LAK predicts that scandium tantalate (ScTaO4) (P-4m2, No. 115) (remark: doubtful: it includes the strain energy of another functional's geometry) has a ΔE_f of -3.40 eV atom⁻¹. PBE gives Tb3Co11B4 (P6/mmm, No. 191) a ΔE_f of -0.36 eV atom⁻¹. PET-OMat-S (machine-learned potential) gives PtNiGeSi (P4mm) a ΔE_f of -0.33 eV atom⁻¹. LDA predicts that ZrTi2VSi8 (Pmm2, No. 25) has a ΔE_f of -0.63 eV atom⁻¹. PBEsol gives SrPb3S2Se2 (R-3m, No. 166) a ΔE_f of -0.92 eV atom⁻¹. r²SCAN gives Au3Cd (Fm-3m, No. 225) a ΔE_f of -0.12 eV atom⁻¹. PBEsol gives Pb2ZnSeTe2 (P-3m1, No. 164) (remark: doubtful: it includes the strain energy of another functional's geometry) a ΔE_f of -0.31 eV atom⁻¹. PBEsol predicts that LaScB2Te6 (R-3, No. 148) has a ΔE_f of -0.33 eV atom⁻¹. PBE gives Bi2YAlO6 (P4/mmm, No. 123) a ΔE_f of -1.82 eV atom⁻¹. MACE-MPA-0 (machine-learned potential) predicts that Ru3Al4 (Cm, No. 8) has a ΔE_f of -0.44 eV atom⁻¹. LAK gives A15 Ti3Hg (Pm-3n) a ΔE_f of 0.10 eV atom⁻¹. SevenNet-l3i5 (machine-learned potential) predicts that Au2AgPd (P-6m2, No. 187) has a ΔE_f of -0.06 eV atom⁻¹. MACE-MPA-0 (machine-learned potential) gives RuIr (P4/mmm) a ΔE_f of -0.02 eV atom⁻¹. PBEsol gives WMnO4 (Cmmm) a ΔE_f of -1.96 eV atom⁻¹. Measurements on WMnO4 (monoclinic, P2/c) find a formation enthalpy of -1305 kJ/mol (298 K). PBE+D3(BJ) gives B2NP (P3m1, No. 156) a ΔE_f of -0.02 eV atom⁻¹. PBE gives an ultrathin sheet of Ta3MoSe8 (remark: doubtful: it includes the strain energy of another functional's geometry) a ΔE_f of -0.72 eV atom⁻¹. LDA gives Ba2AgAuSb2 (P-6m2, No. 187) a ΔE_f of -0.88 eV atom⁻¹. rVV10 predicts that HfSSe (P-6m2, No. 187) (remark: doubtful: it includes the strain energy of another functional's geometry) has a ΔE_f of -1.28 eV atom⁻¹. PBE gives MgIn2HfO6 (P-6m2, No. 187) a ΔE_f of -2.18 eV atom⁻¹. PBE gives ZrNbGe2 (Immm) a ΔE_f of -0.42 eV atom⁻¹. PET-MAD-S 1.6 (machine-learned potential) predicts that Zr3Ga2 (P4/mbm, No. 127) has a ΔE_f of -0.62 eV atom⁻¹. MACE-MPA-0 (machine-learned potential) predicts that GaInN2 (P3m1) has a ΔE_f of -0.18 eV atom⁻¹. PBE gives Ni3AuIn2 (I4mm) (remark: doubtful: it includes the strain energy of another functional's geometry) a ΔE_f of -0.03 eV atom⁻¹. PBE gives Ti3Nb3Al2C4 (P-3m1, No. 164) a ΔE_f of -0.73 eV atom⁻¹.